We ran PBEsol + transition-state theory with r2SCAN vibrations on zirconium disilicide (space group Cmcm, orthorhombic) (0.2 at.% excess Si) (remark: the same calculation in r2SCAN missed its lab check on diffusion in compounds; a lower path may exist) and found that its Ea of the formula-unit net-transport diffusivity (not tracer) at 300 °C, ∥ a is 3.15 eV, its log10[Df.u. (cm² s⁻¹)] for net mass transport, not tracer diffusion, at 100 °C, ∥ a is -48.3, its log10[Df.u. (cm² s⁻¹)] for net mass transport, not tracer diffusion, at 300 °C, ∥ a is -33.4 and its log10[Df.u. (cm² s⁻¹)] for net mass transport, not tracer diffusion, at 400 °C, ∥ a is -29.3.